When orthorhombic BiMgZnO$_{4}$ (Imma, orthorhombic) is calculated with HSE06 hybrid DFT, the largest sphere-integrated O moment magnitude is 0.18 Bohr magnetons and the largest sphere-integrated Bi moment magnitude is 0.11 Bohr magnetons.
We ran HSE06 hybrid DFT on Ca3Cu3(AsO4)4 (C2) and found that its largest sphere-integrated Cu moment magnitude is 0.77 Bohr magnetons.
When monoclinic Fe$_{6}$OF$_{11}$ (Cm, monoclinic) is calculated with HSE06 hybrid DFT, the largest sphere-integrated Fe moment magnitude is 3.85 Bohr magnetons and the largest sphere-integrated O moment magnitude is 0.18 Bohr magnetons.
When tetragonal Rb$_{2}$WI$_{6}$ (I4/m, tetragonal) is calculated with HSE06 hybrid DFT, the largest sphere-integrated W moment magnitude is 1.51 Bohr magnetons.